DFT results

InGa5Al2As8 (C2) by DFT-r2SCAN -> mean electron mass 0.08 m_e
Sc2GeS4 (C2/m) by DFT-r2SCAN (remark: doubtful) -> mean electron mass 0.71 m_e
9R-zinc sulfide by DFT-PBEsol -> mean electron mass 0.17 m_e; vs observed: ZnS (phase not stated): electron mass 0.28 m_e (300 K)
Ti2Au2AlIn (P-4m2) by HSEsol+SOC (remark: doubtful) -> mean electron mass 0.57 m_e
CsBiSSe (R3m), +1.6% (0001) biaxial strain, out-of-plane dimension fixed by DFT-r2SCAN -> mean electron mass 0.23 m_e
Cs3NbO4 (Imm2), +1.5% (001) biaxial strain, out-of-plane dimension fixed by vdW-DF -> mean electron mass 0.54 m_e
BaAgAuSiTe3Se (P1) by DFT-HSE06 -> mean electron mass 0.38 m_e
carbon diselenide (CSe2) (Pa-3) by r²SCAN+rVV10 -> mean electron mass 1.74 m_e
NaLaIn2I6 (R3), -4.5% [0001] uniaxial strain by DFT-PBEsol (remark: doubtful: two programs disagree under PBEsol) -> mean electron mass 3.72 m_e
BaCdTiSe4 (P21/m), +2% biaxial strain in the (100) plane by EV93 (remark: doubtful) -> mean electron mass 2.85 m_e
C3H3N7S3 (P-1), at a pressure of 3 GPa by r²SCAN+D3(BJ) (remark: doubtful) -> mean electron mass 0.88 m_e
monoclinic Cu2SiS3 (Cc), -1.5% biaxial strain in the (001) plane by DFT-r2SCAN (remark: doubtful) -> mean electron mass 0.30 m_e
BaSrCaPbSe4 (P-1), P-1-type ordering by DFT-PBEsol (remark: doubtful: it relaxed to a cell whose proportions differ from the given one's by over 8%) -> mean electron mass 0.43 m_e
YOH (F-43m), using the LaOH cell parameters by DFT-PBEsol -> mean electron mass 0.64 m_e
Sr2PbH8 (C2/m) by DFT-r2SCAN -> mean electron mass 0.67 m_e
Cd3SnTe3S (Cm), using the Pb3SnTe3S cell parameters by DFT-PBEsol -> mean electron mass 0.11 m_e
K2H2Te (C2/c) by DFT-HSE06 -> mean electron mass 0.47 m_e
potassium peroxide (KO) (P6_3/mmc) by DFT-PBEsol -> mean electron mass 1.00 m_e
MgCdSeTe (R3m) by HLE17 -> mean electron mass 0.19 m_e
CuGaC4N4 (P-43m) by DFT (LDA) -> mean electron mass 2.44 m_e
carbon dioxide (CO2) (Pa-3), at a pressure of 4 GPa by DFT (LDA) -> mean electron mass 1.30 m_e
AgTaO3 (Pm-3m) by DFT (LDA) -> mean electron mass 0.32 m_e
InCuPbS3 (Ama2) by DFT-r2SCAN (remark: doubtful) -> mean electron mass 0.34 m_e
ordered Hg0.2Cd0.8S (I-4) by optB88-vdW -> mean electron mass 0.09 m_e